crystal & symmetry & functional & computed lowest direct band-gap energy E_dir [eV] \\
\hline
lutetium oxyiodide & P4/nmm & BEEF-vdW & 3.690 \\